## triclinic AgH2I3 (space group P-1)
r²SCAN+rVV10 results
mean Bader basin volume (Ag): 24.0 Å³
mean Bader basin volume (H): 6.4 Å³
mean Bader basin volume (I): 45.1 Å³

## tetragonal Ba2AuIn4Ge3 (space group P-4m2)
r²SCAN results
mean Bader basin volume (Ba): 28.4 Å³
mean Bader basin volume (Au): 29.3 Å³
mean Bader basin volume (In): 24.9 Å³
mean Bader basin volume (Ge): 27.9 Å³

## triclinic Hg2TcF6 (space group P-1)
r²SCAN results
mean Bader basin volume (Hg): 24.3 Å³
mean Bader basin volume (Tc): 10.4 Å³
mean Bader basin volume (F): 14.4 Å³

## NbPo2 (space group R3m)
r²SCAN+rVV10 results
mean Bader basin volume (Nb): 17.5 Å³
mean Bader basin volume (Po): 36.5 Å³

## monoclinic AgSiTeO6 (space group C2/c)
r²SCAN results
mean Bader basin volume (Ag): 15.3 Å³
mean Bader basin volume (Si): 2.6 Å³
mean Bader basin volume (Te): 8.6 Å³
mean Bader basin volume (O): 12.6 Å³

## tetragonal YNbSi (space group I4/mmm)
r²SCAN results
mean Bader basin volume (Y): 17.0 Å³
mean Bader basin volume (Nb): 17.8 Å³
mean Bader basin volume (Si): 27.3 Å³

## orthorhombic KZnNpS3 (space group Cmcm)
r²SCAN+rVV10 results
mean Bader basin volume (K): 21.3 Å³
mean Bader basin volume (Zn): 13.1 Å³
mean Bader basin volume (Np): 20.6 Å³
mean Bader basin volume (S): 31.9 Å³

## tetragonal YbSb2O4Cl (space group P4/mmm)
r²SCAN results
mean Bader basin volume (Yb): 11.7 Å³
mean Bader basin volume (Sb): 17.5 Å³
mean Bader basin volume (O): 12.6 Å³
mean Bader basin volume (Cl): 26.1 Å³

## monoclinic Pd8SnAs2 (space group C2/m)
r²SCAN results
mean Bader basin volume (Pd): 16.1 Å³
mean Bader basin volume (Sn): 16.2 Å³
mean Bader basin volume (As): 14.1 Å³

## tetragonal ScNb2Ga4 (space group I4/mmm)
r²SCAN results
mean Bader basin volume (Sc): 12.3 Å³
mean Bader basin volume (Nb): 16.5 Å³
mean Bader basin volume (Ga): 18.9 Å³

## FeCu4Al5 (space group P4/mmm)
r²SCAN results
mean Bader basin volume (Fe): 19.2 Å³
mean Bader basin volume (Cu): 17.7 Å³
mean Bader basin volume (Al): 7.3 Å³

## GdAl2 (space group Fd-3m)
r²SCAN results
mean Bader basin volume (Gd): 19.6 Å³
mean Bader basin volume (Al): 20.9 Å³

## orthorhombic Gd2MnSbO7 (space group Imma)
r²SCAN+U results
mean Bader basin volume (Gd): 14.2 Å³
mean Bader basin volume (Mn): 8.2 Å³
mean Bader basin volume (Sb): 9.0 Å³
mean Bader basin volume (O): 13.1 Å³

## AgZn2 (space group Cmcm)
r²SCAN results
mean Bader basin volume (Ag): 17.8 Å³
mean Bader basin volume (Zn): 13.7 Å³

## trigonal CaPbMo2O8 (space group P-3m1)
r²SCAN results
mean Bader basin volume (Ca): 12.3 Å³
mean Bader basin volume (Pb): 21.6 Å³
mean Bader basin volume (Mo): 11.2 Å³
mean Bader basin volume (O): 18.2 Å³

## K2Li2ZrSe4 (space group C2/m)
r²SCAN results
mean Bader basin volume (K): 21.9 Å³
mean Bader basin volume (Li): 3.5 Å³
mean Bader basin volume (Zr): 13.9 Å³
mean Bader basin volume (Se): 38.9 Å³